Computed values

the gas-phase reaction BH2(NMe2) → BH(NMe2) + H
functional: PBE0-D3(BJ)
B-H bond distance to the departing ligand in the reactant complex: 1.197 Å
total bond order to the leaving ligand (Wiberg-Mayer analysis): 0.98
relaxed force constant of the bond that breaks: 369 N/m
QTAIM charge of the leaving ligand in the reactant: -0.64 e
bond snapping energy (electronic, unrelaxed fragments): 451 kJ mol⁻¹

amorphous gallium zinc oxide with an atomic Ga:Zn ratio of 1:1, Ga atom (bonded to 4 O; 2.52 Å from the defect) at interstitial H (charge -1; as a hydroxyl; nearest metals Ga at 2.4 Å, Ga at 2.5 Å, Zn at 2.5 Å, Ga at 2.7 Å and Ga at 2.9 Å)
functional: r2SCAN
remark: not checked against measurements; a learned potential made the glass; metals trap two of the electrons, and in HSE06 such forms are almost never as stable as charge +1; includes a lasting rearrangement of the glass; without the cell's charged background, about 0.2 eV higher per unit of positive charge; with the core hole its sign may differ
initial-state Ga 1s core-level binding energy shift relative to the Ga average in the defect-free film: -0.08 eV
Ga 1s binding energy shift in the initial-state approximation, relative to the same atom without the defect: 0.02 eV

Si3H8* on Si-terminated CoSi2(111)
functional: rev-vdW-DF2
remark: this method missed its lab check on binding energies; an adsorbed state has a lower form, perhaps behind a barrier
harmonic Gibbs free energy of adsorption at 10 Pa and 200 °C: 0.72 eV
harmonic Gibbs free energy of adsorption at 10 Pa and 300 °C: 0.96 eV
harmonic Gibbs free energy of adsorption at 10 Pa and 400 °C: 1.20 eV

rutile titanium dioxide (P42/mnm, No. 136), oxygen-site chlorine (ClO)
functional: HSE06
remark: this method missed its lab check on levels
zero-phonon line (ZPL) for hole capture at q = 0: 3.22 eV
relaxation energy E_rel (hole capture, initial charge 0): 0.93 eV
average phonon energy for hole capture in charge state 0: 80 meV
lower limit of the Huang-Rhys parameter for hole capture at q = 0: 11.6
classical hole capture barrier (q = 0): 1.42 eV
PL band maximum ħω_max for radiative capture of a VBM hole in charge state 0: 2.29 eV

gas-phase dissociative ionization e⁻ + AlPhCl → AlCl + Ph⁺ + 2 e⁻
functional: ωB97M-V//ωB97X-D3(BJ)
remark: not checked against measurements
thermochemical reaction threshold ΔE(0 K): 9.82 eV

AlH2F adsorbate on the Al/Ir-terminated IrAl(110) facet
functional: rev-vdW-DF2
remark: a bond is so stretched that an adsorbate may be little more than its pieces
change in zero-point energy upon adsorption: 0.05 eV
Bader net charge Q_ads: 0.87 e
work function change upon adsorption at one adsorbate per 1.02 nm²: 0.11 eV
highest unscaled harmonic adsorbate frequency ω_max: 1934 cm^-1

90° head-to-tail DW on (011) in o-HfO2 (Pca2_1), a twin that exchanges b and c, by the operation (a,c,b)
functional: HSE06 on r2SCAN+rVV10 geometries
remark: not checked against measurements
DW energy: 298.7 mJ/m²
E_b for whole-wall migration by one step, oxygen staying within its cation tetrahedron: 12.3 mJ/m²

tetragonal HfO2 in P42/nmc with Ce on 6.25% of cation sites, dopants filling adjacent cation planes in sequence, normal to b of the polar phase, stress-free, Hf30Ce2O64 cell
functional: r2SCAN+rVV10
cell volume divided by the number of cation sites: 33.40 Å^3

pristine Ru(0001), reaction [C6H15O3Si]* + MoO2Cl2 → Cl* + [C6H15O3Si]MoO2Cl* at a full inhibitor layer of trimethoxy(propyl)silane (bound by Si(nPr)(OMe)3 → SiC6H15O3* + ½ H2; 1.9 per nm²), 1.57 nm² cell
functional: rev-vdW-DF2//r2SCAN+rVV10
remark: not checked against measurements; other bonds change too
reaction energy from the separated reactants to the adsorbed products: -0.82 eV

amorphous Ga-Zn oxide (Ga:Zn = 1:5), O atom (bonded to 1 Ga and 3 Zn; 3.40 Å from the defect) at interstitial H (charge +1; as a hydroxyl; nearest metals Zn at 2.3 Å, Zn at 2.4 Å, Zn at 2.5 Å, Zn at 2.7 Å and Zn at 3.0 Å)
functional: LAK on r2SCAN geometries
remark: such values missed their lab check; a learned potential made the glass
¹⁷O quadrupole coupling C_Q (eQV_zz/h): -3.74 MHz

tetragonal germanium dioxide, nitrogen-hydrogen pair (N_{O}–H_{i}), in its lowest form at each charge
functional: DD-r2SCAN
remark: the supercell may bias an open shell's anisotropy; not checked against measurements
lowest principal elastic dipole moment at charge +1 and E_F = E_v (positive sign: defect expands the lattice): 1.2 eV
elastic dipole P_mid (intermediate eigenvalue, positive for outward expansion of the crystal), charge +1, E_F = VBM: 9.4 eV
highest elastic dipole principal value for the defect with charge +1, Fermi level at the top of the valence band (expansion positive): 15.3 eV

ZrMoGe (Pnma), r2SCAN structure, axes b < a < c
functional: PBEsol
Sharvin conductance per unit area through the (001) plane: 0.369 ×10¹⁵ S/m²
Sharvin conductance per unit area through the (100) plane: 0.405 ×10¹⁵ S/m²
Sharvin conductance per unit area through the (010) plane: 0.315 ×10¹⁵ S/m²
Sharvin conductance per unit area through the (110) plane: 0.330 ×10¹⁵ S/m²
Sharvin conductance per unit area through the (101) plane: 0.385 ×10¹⁵ S/m²
Sharvin conductance per unit area through the (011) plane: 0.316 ×10¹⁵ S/m²

Gd,Si-codoped polar orthorhombic (Pca2_1) ZrO2 with Gd on 6.25% and Si on 3.12% of the cation sites and compensating vacancies on 1.56% of the O sites, stress-free, one quasi-random Zr29Gd2SiO63 cell, single domain, axis 1 the long one and 3 along the polarization as counted from fluorite
functional: LDA
remark: not checked against measurements; functionals disagree widely
piezoelectric coefficient e33: -1.06 C/m²

reaction of adsorbed HCl with adsorbed O to form adsorbed OH and adsorbed Cl on iridium (111)
functional: rev-vdW-DF2
Cl–H distance in the transition state, breaking bond: 1.38 Å
H–O distance in the transition state, forming bond: 1.60 Å
absolute value of the transition-state imaginary frequency, frozen slab: 203 cm^-1
net Bader charge of the adsorbate at the transition state: -0.73 e
ZPE correction to E_a,fwd: -0.01 eV

an isolated pair of neutral Mo and Tl atoms, lowest electronic state found, relative to the separate atoms
functional: scalar-relativistic CCSD(T)
remark: not checked against measurements
two-body interaction energy at 1 Å separation: 284.4 eV

amorphous InGaZnO4, Ga atom (bonded to 4 O; 3.01 Å from the defect) at an O vacancy holding two H (charge +2; as one H on metal and a hydroxyl; the missing O was bonded to 3 In and 1 Zn; nearest metals Zn at 1.7 Å, In at 2.2 Å, In at 2.3 Å, In at 2.5 Å and Zn at 3.0 Å)
functional: LAK on r2SCAN geometries
remark: such values missed their lab check; a learned potential made the glass
NQCC C_Q for Ga-71: 8.7 MHz